First-principles data

amorphous Al2O3 surface at a coverage of 7.2 OH per nm², C atom (bonded to 3 H and S) of intact adsorbed MeSO3H, coverage 0.90 per nm² / r²SCAN ΔSCF on r²SCAN+rVV10 geometries (remark: not checked against measurements; one small patch, and a learned potential made the glass; the surface is metastable, as it has a lower form; at best metastable, as a reacted form is lower) / chemical shift ΔEb of the C 1s core level relative to C with 3 H and one S as bonded neighbours in an isolated CH3SO3H molecule -0.98 eV / initial-state part of the C 1s shift (relative to C bonded to 3 H and S in gaseous MeSO3H) -0.13 eV / final-state (screening) part of the C 1s shift (relative to C bonded to 3 H and S in gaseous MeSO3H) -0.85 eV
surface of dried amorphous SiO2, with exposed Si atoms under strain and 1.4 free OH per square nanometre, C atom (bonded to 2 H, C and S) of intact adsorbed EtSH, coverage 0.69 per nm² / PBEsol ΔSCF on r²SCAN+rVV10 geometries (remark: not checked against measurements; one small patch, and a learned potential made the glass; the surface is metastable, as it has a lower form; at best metastable, as a reacted form is lower) / core-level C 1s binding-energy shift (relative to C bonded to 2 H, C and S in gaseous EtSH) 0.70 eV